[r2SCAN] LiCuP (C2/m): formation energy per atom = -0.40 eV/atom
[r2SCAN] CaScO(BO3) (Pnma): crystal density = 3.29 g/cm³, E_hull (compound itself excluded from the hull) = -12 meV/atom, cohesion energy = 6.74 eV/atom
[PBEsol] Hf27Zr26MoN54 (P-1): magnetic moment per atom = 0.00 μ_B/atom
[r2SCAN] Sb2AsS2 (C2/m): optical dielectric constant calculated with r2SCAN = 14.57
[r2SCAN+U] LiZn7Ni8O16 (R-3m) (remark: the magnetic order is undecided): magnetic moment per atom = 0.47 μ_B/atom
[r2SCAN+rVV10] Cu2GeSeS2 (Imm2): theoretical energy band gap = 0.00 eV
[G0W0 with spin-orbit coupling] pyrite-type MgTe2: theoretical energy band gap = 2.15 eV
[the study of doping limits (r2SCAN, against HSE06's band edges)] AuSiP (R3m): p-type pinning level E_pin − E_VBM = 0.33 eV
[r2SCAN] Sr2TaN3 (C2/c), neutral Ta vacancy defect, Ta-rich conditions: formation energy E_f = 7.12 eV
[r2SCAN+rVV10] Ba2CdSb2 (Cmc21): formation energy per atom = -1.07 eV/atom
[r2SCAN+rVV10] Cu2HgSiS4 (I-42m): volume per atom = 18.9 Å³ per atom
[r2SCAN] BaSn3O4 (P-62c): formation energy per atom = -1.86 eV/atom
[r2SCAN] Bi5Ru2O12 (C2/m): crystal density = 8.73 g/cm³, E_hull (compound itself excluded from the hull) = 22 meV/atom, cohesion energy = 4.29 eV/atom
[r2SCAN] Ta7Nb (I4/mmm), (101) surface: work function Φ = 4.06 eV
[r2SCAN] Hf3GeN (Cmcm), O interstitial: E_bind (single O interstitial) = 3.86 eV, volume change on inserting one O atom = 7.3 Å^3, net cell magnetic moment change ΔM for one added O atom = 0.00 μB
[r2SCAN] Nb3SiC (Cmcm), interstitial C: E_bind (single C interstitial) = -1.78 eV, volume change on inserting one C atom = 7.2 Å^3, net cell magnetic moment change ΔM for one added C atom = 0.00 μB
[r2SCAN] (100) BaPd(SeO3)2 surface (C2/c): γ_surf = 0.18 J m⁻²
[the study of adsorption in HSE06+D4 (starting from r2SCAN's structures)] (112) TmNi2Si2 surface (I4/mmm): E_ads(H) from HSE06+D4 = -0.783 eV
[HSE06] Nd2O2(O2) (C2/m): high-frequency relative permittivity = 3.78, minimum optical phonon frequency at q = 0 = 103 cm-1, highest optical phonon frequency for q → 0 including the nonanalytic term = 945 cm-1
[r2SCAN+rVV10] Y3Sc2Sb3 (P6_3/mcm), nonmagnetic calculation: volume per atom = 25.3 Å³ per atom
[HSEsol] K8Ag8Bi7RhCl40 (P-1): theoretical band gap in the presence of spin-orbit coupling = 2.69 eV, crystal density = 3.64 g/cm³, E_hull (compound itself excluded from the hull) = 19 meV/atom
[r2SCAN] (112) Sr2Zn5Si3 surface (P4mm) (remark: on the Si side of (112), N nearest to Zn, H to Si): dissociation barrier of adsorbed NH3 (r2SCAN) = 1.32 eV, dissociative adsorption barrier of gas-phase NH3 (r2SCAN) = 0.49 eV, r2SCAN transition-state energy for NH3 dissociation = 0.494 eV
[r2SCAN+rVV10] Nb2PtTe6 (C2/m), (001) surface: work function Φ = 5.15 eV
[r2SCAN+rVV10] chalcopyrite LiInS2: crystal density = 3.44 g/cm³, E_hull (compound itself excluded from the hull) = -46 meV/atom, cohesion energy = 3.73 eV/atom [measured: LiInS2 (Pna21): density = 3.44 g/cm³ (single crystal, annealed, rose-coloured)]
[r2SCAN] MgHg2CdTe4 (I-42m): theoretical energy band gap = 0.70 eV
[r2SCAN] (001) Zr4N3 surface (C2/m): γ_surf = 2.05 J m⁻²
[HSE06 with spin-orbit coupling where it matters, over all directions] Sc2In4O9 (P-3c1): electron effective mass m* = 0.33 m₀
[r2SCAN+rVV10] Mg3MoO6 (R3): magnetic moment per atom = 0.00 μ_B/atom
[r2SCAN] NaPrMo2O8 (I-4) (remark: 4f levels left out): theoretical energy band gap = 3.84 eV
[HSEsol] SnGe26Te27 (Fm-3m): theoretical energy band gap = 0.31 eV
[r2SCAN+rVV10] ZrS2 (R-3m): magnetic moment per atom = 0.00 μ_B/atom
[r2SCAN] Y3Ni6Ge5 (Immm), neutral Ni vacancy defect, Ni-rich conditions: formation energy E_f = 0.92 eV